formula, symmetry, system, theory, remark, energy to exchange two nearby atoms [eV]
brucite Mg(OH)2, "P-3m1, #164", "pair of H_O and O_H antisite defects, charge: 0", r2SCAN+rVV10, -, 5.84
cubic Mg3ZnS4, "P-43m, #215", "pair of Mg_Zn and Zn_Mg antisite defects, charge: 0", DFT (r2SCAN), -, -0.05
monoclinic La3Ga4Al7, "C2/m, #12", "pair of Al_Ga and Ga_Al antisite defects, charge: 0", DFT (r2SCAN), -, 0.06
kutnahorite (CaMn(CO3)2), -, "pair of Ca_Mn and Mn_Ca antisite defects, charge: 0", r2SCAN+U, -, 0.25
Zr4Ta2C5, C2/m, "Ta and Zr on each other's sites, charge: 0", DFT (r2SCAN), -, 0.20
rhombohedral Ti2V3Fe, "R-3m, #166", "Fe–V exchange defect, charge: 0", DFT (r2SCAN), -, 0.38
monoclinic Mg3TeSe2, "Cc, #9", "pair of Mg_Te and Te_Mg antisite defects, charge: 0", r2SCAN+rVV10, "ends as another defect, in which an exchanged atom lies far from the site that it was given", 6.43
orthorhombic Bi2GeO5, "Cmc21, #36", "pair of Bi_Ge and Ge_Bi antisite defects, charge: 0", DFT (r2SCAN), -, 1.84
cubic SrZn13, "Fm-3c, #226", "pair of Sr_Zn and Zn_Sr antisite defects, charge: 0", DFT (r2SCAN), "ends as another defect, in which an exchanged atom lies far from the site that it was given", 2.42
hexagonal SrHgPb, "P63mc, #186", "pair of Hg_Pb and Pb_Hg antisite defects, charge: 0", DFT (r2SCAN), -, 0.28
tetragonal MoFe4Al3, "P4/mmm, #123", "pair of Al_Mo and Mo_Al antisite defects, charge: 0", DFT (r2SCAN), -, 0.35
tetragonal La4Si2O7Se3, "I41/amd, #141", "pair of La_Si and Si_La antisite defects, charge: 0", DFT (r2SCAN), "ends as another defect, in which an exchanged atom lies far from the site that it was given", 5.48
hexagonal AlTi4N3, "P63/mmc, #194", "pair of Al_Ti and Ti_Al antisite defects, charge: 0", DFT (r2SCAN), -, 2.96
monoclinic Fe2V4O13, "P21/c, #14", "Fe–V exchange defect, charge: 0", r2SCAN+U, -, 1.58
tetragonal CaRu4Sn6, "I-42m, #121", "pair of Ru_Sn and Sn_Ru antisite defects, charge: 0", DFT (r2SCAN), -, 2.12
cubic Mg3ZnTe4, "P-43m, #215", "pair of Mg_Zn and Zn_Mg antisite defects, charge: 0", r2SCAN+rVV10, -, -0.05